First-principles data

An O atom (bonded to 1 In, 1 Ga and 1 Zn; 3.07 Å from the defect) at an O vacancy (charge +2; the missing O was bonded to 3 In and 1 Zn; nearest metals In at 2.2 Å, In at 2.4 Å, Zn at 2.5 Å, In at 2.5 Å and Zn at 3.1 Å) in glassy InGaZnO4 was studied in DFT (r2SCAN) (remark: such values missed their lab check; a learned potential made the glass), where its quadrupole coupling C_Q of ¹⁷O equals -5.59 MHz and its field-gradient asymmetry η equals 0.72.

The etch step (*O)3SiF + CF2(g) → (*O)2SiF-CF2-*O (CF2 inserting into the Si-O back bond) on amorphous SiO2 with a surface OH density of 4.1 nm⁻² (at a site with one Si that starts bonded to F at 1.56, O at 1.61, O at 1.62 and O at 1.63 Å, whose 1.61 Å bond breaks, 1.45 nm² cell) was studied in r2SCAN+rVV10 (remark: one patch of a glass that a learned potential made; one site of one small amorphous model; the surface is metastable, as it has a lower form), where its zero-point correction to the activation barrier (from the adsorbed state) equals 0.03 eV, its zero-point correction to the transition-state energy (relative to the separated reactants) equals 0.08 eV, its zero-point correction to the adsorption energy before reaction equals 0.04 eV and its zero-point correction to the reaction energy (from the separated reactants to the product) equals 0.11 eV.

Within transition-state theory on ωB97M-V//r2SCAN+rVV10, phenylphosphonic acid adsorbed on amorphous HfO2 with 6.7 OH/nm² (1.19 nm² of surface per supercell) (remark: not checked against measurements; one patch of a glass that a learned potential made) is found to have a Arrhenius activation energy of molecular desorption (250 °C) of 2.02 eV, a log10 of the rate constant of molecular desorption in s⁻¹ (150 °C) of -4.0, a log10 of the rate constant of molecular desorption in s⁻¹ (250 °C) of 0.6, a log10 of the rate constant of molecular desorption in s⁻¹ (350 °C) of 3.8 and a log10 of the rate constant of molecular desorption in s⁻¹ (450 °C) of 6.0.